Computed values

rutile TiO2 with 2 Ga for Ti and 1 O vacancy in 8 formula units, lowest arrangement found, (101) film clamped to the lattice of MoO2, space group P1, the ideal rutile cell's axes, single domain at 0 K and fixed strain by PBEsol (remark: the same calculation in r2SCAN+rVV10 missed its lab check; for one orientation of the dopants; undoped rutile TiO2 comes out much too soft) -> directionally averaged static relative permittivity ε_r 70.4, through-thickness static relative permittivity 49.4, ε_s along a 51.5, b-axis static k value 105, static relative permittivity along the c axis 54.7
MgO:Be (rock salt, 4 Be_Mg in 16 f.u.), one quasi-random cell, (111) film clamped to the lattice of NbN, space group P1, pseudocubic axes a ≤ b ≤ c, single domain at 0 K and fixed strain by LDA (remark: not checked against measurements; the rock-salt cell is probably only metastable; the rock-salt cell is far from its ideal form; for one orientation of the dopants; r2SCAN+rVV10 missed a lab check of how strain shifts anatase's soft mode; r2SCAN+rVV10 misses the rise in permittivity seen in real (Be,Mg)O films) -> change in out-of-plane polarization from 0 to 1 MV/cm, for the softer sign of the field 1.04 μC/cm², electrostatic energy density stored at 1 MV/cm in the dielectrically softer direction along the film normal 0.52 J/cm³
Ir3Ta (Pm-3m, cubic), anti-phase boundary on the (001) plane, with a shift of 1/2[110] by LDA on r²SCAN geometries (remark: the same calculation in r2SCAN missed its lab check) -> fault energy per unit area 659 mJ/m²
silicon carbodiimide nitride (Aea2, orthorhombic), gadolinium substituting for silicon by DD-RSH-CAM (remark: this method missed its lab check on levels) -> zero-phonon transition energy for electron capture by the q = 0 defect 5.68 eV, relaxation energy for electron capture in charge state 0 1.27 eV, mean phonon energy ħω for electron capture at q = 0 90 meV, classical barrier for nonradiative electron capture in the 0 charge state 3.81 eV, luminescence peak if a centre of charge 0 captures an electron radiatively 4.40 eV, FWHM at 300 K of the luminescence from electron capture by a centre of charge 0 0.82 eV
amorphous SiO2 with 4.1 OH per nm², N atom (bonded to 2 C and Hf, and to Si of the surface) of intact adsorbed Hf(NEtMe)4, coverage 0.69 per nm² by r²SCAN on r²SCAN+rVV10 geometries (remark: one small patch, and a learned potential made the glass; the surface is metastable, as it has a lower form; at best metastable, as a reacted form is lower) -> ground-state q_Bader(N) -1.44 e, Bader charge on N in the core-hole state, including the charge of the hole -1.29 e, screening electrons gained by the adsorbate with the core hole (Bader count, which overstates charge transfer) 0.15
surface decomposition of HN(CH3)2* to N(CH3)2* + H* on the Al termination of θ-CuAl2(001) by harmonic transition-state theory on r²SCAN+rVV10//rev-vdW-DF2 (remark: the same calculation in rev-vdW-DF2 missed its lab check on barriers) -> log₁₀ of the forward rate constant k_f (s⁻¹) at 200 °C 5.1, log₁₀ of the forward rate constant k_f (s⁻¹) at 300 °C 6.5, log₁₀ of the forward rate constant k_f (s⁻¹) at 400 °C 7.6, log10 of the reverse reaction rate per site in s⁻¹ at unit coverages and 300 °C 5.1, log₁₀ of the surface reaction probability per collision from the gas phase at 300 °C -0.1
bare Mo(110), surface Mo atom (bonded to 10 Mo, and to Cl of the adsorbate; 0.1 Å above the adsorbate-free surface's top heavy atom; one of 4 alike) beside intact adsorbed TaCl5, coverage 0.89 per nm² by r²SCAN ΔSCF on r²SCAN+rVV10 geometries (remark: its lab check passed, but had no case like this; at best metastable, as a reacted form is lower) -> molybdenum 3d5/2 electron binding energy below the Fermi level after calibration against a single experimental peak 227.75 eV, Mo 3d5/2 chemical shift referenced to the substrate's own Mo 3d5/2 line -0.15 eV, Mo 3d5/2 XPS shift due to initial-state effects, measured from the substrate's own peak -0.01 eV, final-state (screening) contribution to the Mo 3d5/2 binding energy shift from the substrate line -0.14 eV
isolated neutral H–Kr diatomic system, lowest electronic state found, spin-unrestricted by scalar-relativistic r²SCAN -> expectation value of S² at a separation of 0.25 Å 0.75, expectation value of S² at a separation of 0.3 Å 0.75, expectation value of S² at a separation of 0.35 Å 0.75, expectation value of S² at a separation of 0.4 Å 0.75, expectation value of S² at a separation of 0.45 Å 0.75, expectation value of S² at a separation of 0.5 Å 0.75
polar Pca2₁ phase of Hf0.5Zr0.5O2 with 6.25 cat.% La and 6.25 cat.% Ta, stress-free, one quasi-random Hf14Zr14La2Ta2O64 cell, uniform polarization reversal through the tetragonal structure by HSE06 on r²SCAN+rVV10 geometries -> calculated band-gap energy (at the transition state) 5.44 eV
OH incorporated substitutionally on the selenium sublattice of a free-standing GaSe monolayer by r²SCAN+rVV10 (remark: not checked against measurements) -> formation energy when neutral (from O2 gas, H2 gas and solid Se) -0.41 eV
beta-silicon nitride, complex formed by aluminum substituting for silicon and carbon substituting for silicon, charge 0, C1 symmetry, local vibrational mode: the 2nd highest of 3 by PBEsol at r²SCAN's lattice -> harmonic vibrational frequency 1233 cm-1
reaction Mo(C6H6)2* → Mo(cyclo[CCHCHCHCHCH])(C6H6)* + H* on Si-terminated Mo3Si(110) by harmonic transition-state theory on RPBE//rev-vdW-DF2 (remark: the barrier may be too low, as DFT didn't follow the whole path) -> log₁₀ of the forward rate constant k_f (s⁻¹) at 200 °C 2.5, log₁₀ of the forward rate constant k_f (s⁻¹) at 300 °C 4.2, log₁₀ of the forward rate constant k_f (s⁻¹) at 400 °C 5.4, log10 of the reverse reaction rate per site in s⁻¹ at unit coverages and 300 °C -1.2, log₁₀ of the surface reaction probability per collision from the gas phase at 300 °C -12.4
amorphous InGaZnO4 of low density (4.75 g/cm³), O atom (neighbours Ga at 1.84 Å (which has 4 O), Ga at 1.89 Å (4 O), In at 2.31 Å (4 O); 3.07 Å from the defect) at an O vacancy (charge +1; the missing O was bonded to 2 In, 1 Ga and 1 Zn; nearest metals Ga at 1.9 Å, Zn at 2.4 Å, In at 2.7 Å, In at 2.8 Å and Zn at 3.4 Å) by LAK on r²SCAN geometries (remark: a learned potential made the glass; this form is never the stable one in HSE06) -> s-orbital spin population in the atom's PAW sphere 0.008 electrons, p-electron spin moment of the atom within its PAW sphere 0.078 electrons
interstitial O2 in an amorphous In–Ga–Zn oxide with atomic ratio In:Ga:Zn = 10:1:1, charge -2, as a peroxide ion, with O bonded to In at 2.11 Å, In at 2.47 Å, In at 2.48 Å, and O bonded to In at 2.11 Å, In at 2.52 Å, In at 2.55 Å by r²SCAN (remark: a learned potential made the glass) -> internuclear separation of the bonded O–O pair 1.511 angstrom, highest harmonic vibrational frequency of the defect atoms (host fixed) 838 cm-1, Bader charge averaged over those O atoms -0.72 e
slab model of the antipolar orthorhombic Pbca Hf0.5Zr0.5O2 (001) surface (free-standing, 6 cation layers), indexed on a 10.0 × 5.2 × 5.1 Å cell, Hf and Zr in alternate planes, with 5 H2O taken up on each face per 53 Å² cell by r²SCAN+rVV10 (remark: the same calculation in HSE06 missed its lab check; some molecules are loosely bound and turn easily; sensitive to the arrangement of H; the k-mesh can miss a band edge) -> IE from the bulk valence band edge (two-face mean) 6.55 eV
magnesium at the Σ3 (112)[1-10] symmetric tilt grain boundary in fcc copper, one solute atom per 0.63 nm² by r²SCAN (remark: only its sign was checked against measurements) -> Rice-Wang change in work of separation per solute atom, solute left in its as-cleaved position (negative if embrittling) -0.09 eV, change in ideal work of separation per area, solute remaining where cleavage leaves it -0.02 J/m²